| formula | symmetry | system | functional | remark | result |
|---|---|---|---|---|---|
| trigonal InGaPSb | P3m1, #156 | sulfur-on-phosphorus substitution (S$_{P}$), 1 in 9 | optB86b-vdW | doubtful: it includes the strain energy of another functional's geometry | substitutional energy -0.3 eV |
| tetragonal La$_4$YSe$_5$ | I4/mmm, #139 | (110) face, 8.9 Å film | DFT (LDA) | doubtful: it includes the strain energy of another functional's geometry | surface energy 0.6 J/m2 |
| Sc2Te3 | R-3 | - | SCAN+rVV10 | - | electron band mass 0.89 mₑ |
| trigonal AuCu$_2$Sn$_3$ | P$\bar{3}$m1, #164 | (10$\bar{1}$0) face, 10.9 Å film | DFT-PBEsol | - | calculated bandgap 0.0 eV |
| rhombohedral Mn$_5$Te$_6$ | R$\bar{3}$, #148 | - | DFT (r2SCAN) | doubtful: it relaxed to a cell whose proportions differ from the given one's by over 8% | speed of sound (longitudinal, polycrystalline) 3.472 km/s; transverse elastic wave velocity in the polycrystal 1.671 km/s; Debye temperature from elastic wave velocities 188.3 K |
| monoclinic Bi$_5$SbTe$_4$S$_5$ | Cm, #8 | - | r2SCAN+D3(BJ) | - | E$_{mix}$ (ref. Bi$_5$SbTe$_9$ and Bi$_5$SbS$_9$, both Cm) 23.42 meV/atom |
| tetragonal Ca$_2$MgPt$_4$Si$_3$ | P$\bar{4}$m2, #115 | lead-on-silicon substitution (Pb$_{Si}$) (4-fold site), 1 in 12 | SG4 | - | electronic DOS in a window of about ±0.4 eV centered on the Fermi energy 0.490 states/eV per atom |
| CoSeS | P213 | (001) surface, 5.6 Å film | vdW-DF-cx | - | ionization potential (IP) 4.8 eV |
| monoclinic In$_2$B$_2$As$_3$Sb | Cm, #8 | (010) face, 3.7 Å film | MACE-MPA-0 (machine-learned potential) | - | surface energy 0.3 J/m2 |
| triclinic Cu$_2$HfSSe$_2$ | P$\bar{1}$, #2 | neutral sulfur vacancy (V$_{S}$), 24-atom cell, from the pure elements | hybrid DFT (HSE06) | doubtful: it includes the strain energy of another functional's geometry | formation enthalpy 4.1 eV |
| trigonal Mo$_3$VSe$_7$Te | P3m1, #156 | - | HSE06+D3(BJ) | - | electronic DOS in a window of about ±0.4 eV centered on the Fermi energy 0.077 states/eV per atom; spin polarization ratio near the Fermi energy 3.47 %; maximum spin magnetic moment on a single atom 1.191 μB |
| Nb5Te | Cmmm | (010) surface, 13.7 Å film | hybrid DFT (HSE06) | doubtful: it includes the strain energy of another functional's geometry | surface energy 3.0 J/m2 |